DFT results

compound & symmetry & method & total magnetic moment per atom [Bohr magnetons per atom] \\
\hline
Li$_5$Pt$_3$Sb$_3$ & R3m & DFT-r2SCAN & 0.00 \\
ScGa$_2$Cl$_4$F & P4/mmm & r²SCAN+rVV10 & 0.00 \\
ScMgCuP2 & P3m1 & DFT-r2SCAN & 0.00 \\
PtGe$_2$O$_6$ & P4$_2$/mnm & DFT-r2SCAN & 0.00 \\
CaB$_5$C & P4mm & DFT-PBEsol & 0.00 \\
Ac$_2$Hg$_2$InGa$_5$ & P$\bar{4}$m2 & DFT-PBEsol & 0.00 \\
BiRhS & P2$_1$3 & r²SCAN+D4 & 0.00 \\
Cr$_4$NbN$_5$ & P$\bar{6}$m2 & DFT-r2SCAN & 0.00 \\
KI$_3$O$_8$ & P$\bar{4}$2$_1$m & DFT-r2SCAN & 0.00 \\
RbCu$_3$Se$_2$ & P$\bar{3}$m1 & DFT-HSE06 & 0.00 \\
K$_7$Nb$_6$SbO$_{21}$ & R$\bar{3}$m & DFT-r2SCAN & 0.00 \\
LiZn$_2$O(BO$_3$) & Pc & DFT-r2SCAN & 0.00 \\
Al$_2$SeS$_4$ & I4/m & r²SCAN+rVV10 & 0.00 \\
BiGaO$_3$ & Pm & DFT-r2SCAN & 0.00 \\
Cu2ZrTeI4 & I4/m & r²SCAN+rVV10 & 0.00 \\
MgPb$_2$H & P4/nmm & DFT-r2SCAN & 0.00 \\
tetradymite-type Sb2Te2Se & R-3m & r²SCAN+D4 & 0.00 \\
NbI3 & P63/mcm & r²SCAN+D4 & 0.00 \\
LuYRuPt & F$\bar{4}$3m & DFT-r2SCAN & 0.00 \\
Li$_8$ZrO$_6$ & R$\bar{3}$ & DFT-r2SCAN & 0.00 \\
Pt2Cd2TlIn & P-4m2 & DFT-PBE & 0.00 \\
NaScCr$_2$O$_8$ & I$\bar{4}$m2 & DFT-r2SCAN & 0.00 \\
Rh2CoGa & P4/mmm & DFT-r2SCAN & 0.78 \\
Ba$_3$TaCuAs$_4$ & P2$_1$2$_1$2$_1$ & DFT-HSE06 & 0.00 \\
In3CrO6 & R3 & r²SCAN+U & 0.30 \\
LiVN2 & I-42d & DFT-HSE06 & 0.00 \\
CsGa2F7 & P4/mmm & DFT-r2SCAN & 0.00 \\
Ca$_2$La$_2$N$_3$ & R$\bar{3}$m & DFT-r2SCAN & 0.00 \\
BaNb4O5F & P4/mmm & DFT-PBEsol & 0.00 \\
NaCu$_3$Se$_2$ & C2/m & DFT-r2SCAN & 0.00 \\
K$_3$Sc$_2$V$_3$O$_{12}$ & Ia$\bar{3}$d & DFT-PBEsol & 0.00 \\
Li$_2$NiAsH & P4/mmm & DFT-r2SCAN & 0.00 \\